Calculated properties

With hybrid DFT (HSE06), we obtain for the Nb–vacancy complex (Nb_Hf–Va_O) in m-HfO2 (charge -2, spin 1/2, on the O site with 4 Hf at a mean 2.20 Å, about C1 symmetry, nucleus: Hf with 6 O at 2.01 to 2.31 Å, 3.1 Å from the atom with the most spin) (remark: hardly checked against measurements for such a metal; the isotropic part lacks core polarization) an isotropic hyperfine coupling constant of ¹⁷⁷Hf of -18.9 MHz and a ¹⁷⁷Hf anisotropic hyperfine parameter b (A∥ = a + 2b) of 0.68 MHz. With r2SCAN+rVV10, we obtain for a surface Cu atom (bonded to 9 Cu, and to O of the adsorbate; 0.1 Å above the adsorbate-free surface's top heavy atom; one of 3 alike) beside intact adsorbed HO2 on bare Cu(111) (coverage 1.14 per nm²) (remark: at best metastable, as a reacted form is lower) a shortest Cu-Cu bond distance of 2.48 Å, a largest bond length d(Cu–Cu) of 2.67 Å and a surface–adsorbate Cu–O bond length of 1.98 Å. Calculations on the band of the bend of OH bonded to Hf and Si (one mode per cell) at the reacting site after the step O-HfCl3* + HCOOH → O-HfCl2(O2CH)* + HCl (earlier: HfCl4 binds at O-H and loses Cl as HCl) on α-cristobalite SiO2(101) surface with 4.9 single silanol groups per nm² (1.6 nm² cell) with r2SCAN+rVV10 (remark: such values missed their lab check in r2SCAN+rVV10; the product may have lower forms) yield a harmonic normal-mode frequency of 1119 1/cm and a harmonic wavenumber after deuteration (H → D) of 865 1/cm. Calculations on F on O's site in amorphous InGaZnO4 with DD-PBE0 (remark: a learned potential made the glass; not checked against measurements) yield a σ(ΔE_rxn) over sites for filling V_O from ½F2 (q = +2 → +1, EF = EC) of 0.41 eV. Calculations on the reaction Cu(dmap)2* + H* → Cu(dmap)* + Hdmap* on Al/Cu-terminated θ-CuAl2(101) (Hdmap: 1-dimethylamino-2-propanol, dmap: 1-dimethylamino-2-propoxide) with harmonic transition-state theory on rev-vdW-DF2 (remark: this method missed its lab check on barriers; a bond is so stretched that an adsorbate may be little more than its pieces; the barrier may be far too high, as the path may not begin at the reactant's lowest pose; only an estimate, as no saddle converged) yield a log10 of the site-normalized forward rate constant in s⁻¹ at unit coverages, 200 °C of 5.1, a log10 of the site-normalized forward rate constant in s⁻¹ at unit coverages, 300 °C of 6.5 and a log10 of the site-normalized forward rate constant in s⁻¹ at unit coverages, 400 °C of 7.5. With hybrid DFT (HSE06), we obtain for the N–Nb complex (N_O–Nb_Zr) in m-ZrO2 (charge +1, spin 1/2, on the O site with 3 Zr at a mean 2.09 Å, about C1 symmetry, nucleus: Zr with 6 O at 2.03 to 2.27 Å and 1 N at 2.25 Å, 2.25 Å from the atom with the most spin) (remark: hardly checked against measurements for such a metal; this charge is never the stable one; the isotropic part is numerically unsure by about 3 MHz; the isotropic part lacks core polarization) a ⁹¹Zr isotropic hyperfine coupling constant of 8.24 MHz. Calculations on the reaction Si-Si + HCl → Si-Cl + H-Si of one molecule with one Si-Si bond in amorphous SiO_x (x = 1.5) in a supercell of composition Si44O66 (at one 2.33 Å bond picked as typical, with the attacked Si bonded to 3 O and 1 Si, and the leaving Si to 1 O and 3 Si at angles of 104°, 108° and 114° to the bond) with r2SCAN+rVV10 (remark: the glass is a bond-switching model) yield a ΔE_ZPE (free gas + empty glass → pre-reactive complex) of 0.04 eV and a zero-point energy correction to the reaction energy (relative to the free gas and the empty glass) of 0.09 eV. With RPBE on r2SCAN geometries, we obtain for interstitial vanadium in Ta4N3 (No. 139) (vacancy-ordered rock-salt structure) (remark: not checked against measurements) an E_sol(V) vs. bulk V of 5.99 eV. With HISS, we obtain for Na at the In position (Na_In) in bixbyite In2O3 (No. 206) (on the In site with 6 O neighbours at a mean 2.19 Å, net spin 1 μB at charge +1 and 0 μB at charge 0) (remark: the same atoms are lower as another defect) a ΔQ in the one-dimensional configuration coordinate diagram (+1/0) of 3.22 amu^½ Å and a maximum atomic displacement between charge states +1 and 0 of 0.21 Å. Calculations on the fragmentation of surface-bound CH3NC(CH2)NCH3 into CH3NCNCH3 and CH2 adsorbates on Si-terminated CoSi2(111) after preadsorption of 5.4 × 10¹⁴ Cl atoms/cm² (1.12 nm² cell) with harmonic transition-state theory on r2SCAN+rVV10//rev-vdW-DF2 (remark: the same calculation in rev-vdW-DF2 missed its lab check on clean surfaces' barriers; the surface itself rearranges; the layer rearranges into a lower form than its reference; the layer has a lower arrangement that the search missed; counts from the reactant's rearranged layer; the barrier may be too low, as DFT didn't follow the whole path) yield a log10 of the forward rate coefficient in s⁻¹ at 200 °C of 3.1, a log10 of the forward rate coefficient in s⁻¹ at 300 °C of 5.0, a log10 of the forward rate coefficient in s⁻¹ at 400 °C of 6.4 and a log10(k_rev/s⁻¹) at 300 °C, per site at unit coverages of 1.0. Calculations on Ag in place of one Ni atom 3.3 Å below the Ni/Si-terminated NiSi(010) surface (axes b < a < c) with rev-vdW-DF2 yield a height h of Ag above the top atoms of the bare surface of -3.24 Å, an Ag offset from the lattice site of 0.10 Å, an Ag–Si NN distance of 2.42 Å, an Ag–Ni NN distance of 2.68 Å, a Bader net atomic charge Q(Ag) of -0.47 e and a largest atomic displacement in the host lattice of 0.24 Å. Calculations on an O atom (in a molecule with no bond to the surface; bonded to C; accepting an H bond from N) of intact adsorbed EtCOOH on NH2- and NH-covered beta-phase Si3N4(0001) (6.0 and 6.0 per nm², respectively) (coverage 0.67 per nm²) with PBEsol ΔSCF on r2SCAN+rVV10 geometries (remark: not checked against measurements) yield an EB(O 1s) minus EB of O bonded to C in gaseous EtCOOH of -2.41 eV. With rev-vdW-DF2//r2SCAN+rVV10, we obtain for the etch step (*Si)GeCl3 + *Si-Cl → *Si-*Si + GeCl4(g), where the two that stay were already bonded before the step (GeCl4 leaving, with a neighbour's Cl; once the site has reacted with 2 Cl2) on Si0.5Ge0.5(100)-(2×1), with one Cl on each dimer atom (at a site where one Ge atom starts bonded to Cl at 2.17, Cl at 2.17, Cl at 2.17, Si at 2.52 Å, 1.22 nm² cell) (remark: not checked against measurements; includes the strain of a crowded layer; one random arrangement of the alloy; the atom is taken from another neighbour than the equation's) a ΔE_rxn (separated products, best site found) of 0.03 eV. Calculations on the combined attack of H3PO4 and H3O⁺ on a Si(OSiH3)2(OH)-OSiH3 cluster representing SiO2 with Si–O bond rupture in aqueous medium (3 further explicit waters, etchant at 1 mol/L, its parts already together, an alternative to the lowest path found, associative path) with PBE0-D3(BJ)/SMD//B3LYP-D4 (remark: this method missed its lab check) yield a largest free energy barrier at 25 °C measured from the reactants or any preceding minimum of 77.7 kJ/mol. Calculations on As-doped diamond (Fd-3m) with [As] = 2.8×10²¹ cm⁻³ (1.56 at.% on C sites) (periodic array of neutral dopants, at the undoped r2SCAN lattice, no spin-orbit coupling) with TASK on r2SCAN geometries (remark: the same calculation in HSE06 missed its lab check) yield a calculated band-gap change ΔEg for jellium electron doping of the pure host to the same carrier concentration of -0.019 eV, a conductivity effective mass of the undoped host with an equal electron concentration in jellium of 0.403 mₑ and an unscreened ωp of the jellium-compensated pristine host at equal electron concentration of 3.08 eV. With hybrid DFT (HSE06), we obtain for B on Mg's site next to N on O's site in MgO (Fm-3m) (charge -1, spin 1/2, about Cs symmetry, nucleus: O with 5 Mg at 1.97 to 2.05 Å, 2.89 Å from the atom with the most spin) (remark: this charge is never the stable one) an isotropic hyperfine interaction with the oxygen-17 nucleus of -35.1 MHz, a uniaxial hyperfine constant b of the oxygen-17 nucleus (A∥ = a + 2b) of -4.28 MHz, a nuclear quadrupole coupling constant of ¹⁷O of 1.64 MHz, an asymmetry of the EFG tensor of 0.06, a net unpaired spin inside the atomic Voronoi polyhedron of 0.039 electrons and a s-projected spin magnetization within the atom's PAW sphere of 0.004 electrons. With r2SCAN+rVV10, we obtain for Be at the Mo position (Be_Mo) in 2H-MoTe2 (No. 194) (remark: this charge state isn't settled) a Bader charge of the Be atom in charge state +2 of 1.38 e, a Bader charge of the Be atom in charge state +1 of 1.37 e, a Bader charge of the Be atom in charge state 0 of 1.39 e and a Bader charge of the Be atom in charge state -1 of 1.42 e. With r2SCAN molecular dynamics, we obtain for the recoil ejection of AlF from the surface of clean Al(111) + 4.8 F/nm² (kick along the outward normal to the group AlF as a whole, which has 3 Al-F bonds to the surface and whose Al lies 1.63 Å below the highest atom, 0.83 nm² cell at 0 K) (remark: not checked against measurements) an estimated asymptotic outward kinetic energy of AlF for an initial recoil energy of 9.877 eV of 0.72 eV. With RPBE on rev-vdW-DF2 geometries, we obtain for one Na atom on a free-standing trigonal-prismatic (1H) TaS2 monolayer lacking one S atom in the upper face and the S atom directly beneath it (remark: the same calculation in r2SCAN+rVV10 missed its lab check) a ΔE_min (ref. adatom on pristine sheet) of 0.28 eV. Calculations on SiH3(NiPr2) on the clean rutile TiO2(110) surface (coverage 0.87 per nm², intact) with RPBE-D3//r2SCAN+rVV10 (remark: not checked against measurements; depends on the slab's thickness; at best metastable, as a reacted form is lower in r2SCAN+rVV10) yield an adsorption energy (negative if bound) of -1.02 eV. With B3LYP-D4/C-PCM, we obtain for the aqueous cleavage of the B-O bond of [BF3-OSiH3]⁻ (a cluster model of borosilicate glass) by acid hydrolysis with H3O⁺ (3 further explicit waters, etchant at 1 mol/L, direct path with no adduct) (remark: this method missed its lab check) a ΔG at 25 °C from the lower to the upper of the two points defining the ωB97M-V barrier of 110.5 kJ/mol. With r2SCAN+rVV10, we obtain for the etch step CF4(g) → CF3 (on 3 Ti) + F (on 3 Ti) (CF4 breaking its C-F bond) on TiN(111)-Ti termination, bare (0.93 nm² cell) (remark: not checked against measurements; r2SCAN+rVV10's magnetism here may be an artefact) an adsorption energy E_ads prior to reaction, with negative values for exothermic adsorption of -0.16 eV and a reaction energy with the separated reactants as the zero of energy of -3.85 eV. Calculations on gaseous Ge(OMe)3 (name: trimethoxogermanium) with binary-encounter-Bethe (BEB) theory on G0W0 levels//ωB97X-D3(BJ) (remark: not checked against measurements) yield a total ionization cross section at an incident electron energy of 70 eV of 17.7 Å², a total ionization cross section at an incident electron energy of 100 eV of 17.5 Å², a total ionization cross section at an incident electron energy of 200 eV of 14.3 Å², a total ionization cross section at an incident electron energy of 500 eV of 8.53 Å² and a total ionization cross section at an incident electron energy of 1000 eV of 5.21 Å². With r2SCAN ΔSCF, we obtain for the Al–O complex (Al_Si–O_C) in 4H-SiC (4H polytype, charge -1, on the Si site with 4 C at 1.88 to 1.89 Å and the C site with 4 Si at 1.88 to 1.90 Å, atom: Si with 1 O at 1.75 Å and 3 C at 1.86 to 1.89 Å, 1.8 Å from the defect) (remark: such values missed their lab check; the frozen core may make Si's shifts 10 to 20% too large) a Si 2p core-level shift relative to the same site in the perfect crystal of 0.42 eV, a Si 2p core-level shift with respect to the site-averaged pristine bulk value of 0.41 eV, a Si 2p initial-state CLS vs. the equivalent site in defect-free bulk of 0.44 eV and a screening contribution to the Si 2p binding-energy shift with respect to the corresponding site in the pristine crystal of -0.02 eV. Calculations on a C atom (in CH2; bonded to 2 H, and to 3 W of the surface) of the adsorbed product of the step Me* → CH2* + H* (earlier: Me is adsorbed alone) on bare W(110) surface (coverage 0.88 per nm²) with r2SCAN ΔSCF on r2SCAN+rVV10 geometries (remark: not checked against measurements; the product may have lower forms) yield an EB(C 1s) + Φ(adsorbate-free surface) − EB(C 1s of C bonded to 4 H in gas-phase CH4) of -2.37 eV, a carbon 1s chemical shift (initial-state part, relative to carbon bonded to 4 H in CH4 vapour, after adding the work function of the surface without adsorbates) of 2.36 eV and a final-state (FS) term of the C 1s CLS (ref. C bound to 4 H in CH4 gas, adsorbate-free surface WF added) of -4.73 eV. With r2SCAN+rVV10, we obtain for a shorted capacitor of polar (Pca21) Hf0.5Zr0.5O2 (001) between RuAl(110) electrodes (8 cation planes thick, ordered alloy, CsCl-type RuAl strained to fit the film, abrupt single-domain model, polarization counted from cubic fluorite, with 1/2 H added for each outermost cation at its top interface, polarized away from the top interface, at the interface that the polarization points toward) (remark: not checked against measurements; the film reconstructed here) a number of contacts per unit area between film O and electrode Al atoms of 5.0 per nm², a shortest distance from a film oxygen atom to an electrode aluminum atom of 1.83 Å, an average O–Al contact length (O in the film, Al in the electrode) of 1.91 Å, a number of contacts per unit area between film O and electrode Ru atoms of 6.3 per nm², a shortest distance from a film oxygen atom to an electrode ruthenium atom of 2.17 Å and an average O–Ru contact length (O in the film, Ru in the electrode) of 2.30 Å. With r2SCAN+rVV10 on rescaled r2SCAN geometries, we obtain for Ar bound to the Ti vacancy in TiAlN2 (No. 141) (remark: not checked against measurements; the small cell strains the interstitial, raising its energy; the lone vacancy reconstructs, with one Al atom moved from its own site to a site of Ti) a common logarithm of the vacancy content per matrix atom that puts half of the Ar in Ar–vacancy complexes at 100 °C of -75.2, a common logarithm of the vacancy content per matrix atom that puts half of the Ar in Ar–vacancy complexes at 400 °C of -41.6 and a common logarithm of the vacancy content per matrix atom that puts half of the Ar in Ar–vacancy complexes at 800 °C of -26.1. With r2SCAN-D4/SMD//B3LYP-D4 with no outer waters, we obtain for the aqueous conversion of [WO(C6H4O2)2(OH)]⁻ (distorted octahedral, singlet, ligand bound by 4 phenolic O) to [WO2(C6H4O2)(C6H6O2)(OH)]⁻ (octahedral, singlet, ligand bound by 2 phenolic O and 1 phenolic OH, protonated at coordinated phenolic O and phenolic O) (balanced by liquid water; ligand, in any protonation state: catecholate) (remark: not checked against measurements) a ΔG°(25 °C) of 32.1 kJ/mol. Calculations on [Sc(C3H2O4)(H2O)4]⁺(aq) + C3H2O4²⁻(aq) ⇌ [Sc(C3H2O4)2(H2O)2]⁻(aq) + 2 H2O (ligand, in any protonation state: malonate) with ωB97M-V/SMD//B3LYP-D4 with 12 explicit outer waters (remark: this method missed its lab check; the method's mean absolute error on like measurements is 2.5 log units) yield a log₁₀ K_bind (25 °C) of 4.4 and a ΔG° of reaction at 25 °C of -25.3 kJ/mol. Calculations on a dangling bond on an As atom back-bonded to two Ga atoms close to the As-terminated GaAs(001)/Al2O3 interface (0.7 Å into the GaAs from interface 1, the upper As-terminated (001) face of GaAs against Al2O3, total charge 0, reaction: among the atoms of As• + HCl, a step that breaks Cl-H and forms As-H and Al-Cl) with DFT (r2SCAN) (remark: one path at one site in one model; not checked against measurements) yield an energy of the reaction-path starting point relative to the neutral dangling bond and HCl at infinite separation of 0.57 eV. With DFT (r2SCAN), we obtain for an O atom (bonded to 1 Ga and 3 Zn; 3.42 Å from the defect) at an O vacancy (charge +2; the missing O was bonded to 4 Zn; nearest metals Zn at 2.4 Å, Zn at 2.5 Å, Zn at 2.7 Å, Zn at 2.8 Å and Zn at 3.2 Å) in amorphous Ga-Zn oxide (Ga:Zn = 1:2) (remark: not checked against measurements; a learned potential made the glass; without the cell's charged background, about 0.2 eV higher per unit of positive charge; with the core hole its sign may differ) an initial-state O 1s core-level binding energy shift relative to the O average in the defect-free film of 0.32 eV and a ΔEB(O 1s, initial state) with respect to the same site in the defect-free cell of 0.13 eV. Calculations on an O atom (bonded to 2 In and 2 Zn; 3.47 Å from the defect) at an O vacancy holding one H (charge -1; as H on metal; the missing O was bonded to 2 In and 2 Zn; nearest metals Zn at 1.7 Å, Zn at 2.0 Å, In at 2.3 Å, In at 2.4 Å and Ga at 3.5 Å) in amorphous indium gallium zinc oxide with an atomic ratio of In:Ga:Zn = 5:1:3 with DFT (r2SCAN) (remark: not checked against measurements; a learned potential made the glass; it may ionize in a larger cell; metals trap two of the electrons, and in HSE06 such forms are almost never as stable as charge +1; without the cell's charged background, about 0.2 eV higher per unit of positive charge; with the core hole its sign may differ) yield an initial-state O 1s core-level binding energy shift relative to the O average in the defect-free film of -0.34 eV and a ΔEB(O 1s, initial state) with respect to the same site in the defect-free cell of -0.17 eV.